Computed values

Calculations on Ag2AsGaO4 [P-3m1] with MACE-MPA-0 (machine-learned potential) yield a modulus of rigidity (Hill average) of 38.24 GPa, a VRH Young's modulus of 102.9 GPa, an elastic tensor component C11 of 145.9 GPa, an elastic tensor component C12 of 68.49 GPa, an elastic tensor component C13 of 75.75 GPa and an elastic tensor component C33 of 328.7 GPa.
Calculations on Ba2TiSnS6 [R-3] with PBEsol (remark: doubtful) yield a mean clamped-ion dielectric constant of 15.58 and an orientationally averaged refractive index in the long-wavelength limit of 3.947.
With r²SCAN, we obtain for Pb2TlKCl6 [R3] (+3% biaxial strain in the (10-10) plane, other dimensions held) an average nearest-neighbor distance of 2.926 Å, a shortest bond length from K to its first coordination sphere of 3.231 Å and a maximum first-shell K–neighbour separation r_max of 3.272 Å.
With rVV10, we obtain for Ga2ZnSc3 [P4/mmm] an average DOS within approximately ±0.2 eV of the Fermi level of 0.611 states/eV per atom.
Calculations on LiNbO3-type TiZnO3 (-1.5% uniaxial strain along [0001]) with r²SCAN yield a lowest q = 0 optical phonon frequency ν_opt (minus sign if imaginary) of 127.5 cm⁻¹, a mean clamped-ion dielectric constant of 5.574, an orientationally averaged refractive index in the long-wavelength limit of 2.361 and a signed birefringence (nε − nω) of -0.154.
Calculations on Sn2Pb3Se2Te3 [R3m] with BLYP yield a theoretical E_gap of 0.47 eV.
With PBEsol, we obtain for PbNi4Sc [Cmmm] a V/N of 14.6 A^3/atom.
Calculations on Pd3PtSr2 [R-3m] with WC yield an average DOS within approximately ±0.2 eV of the Fermi level of 0.533 states/eV per atom.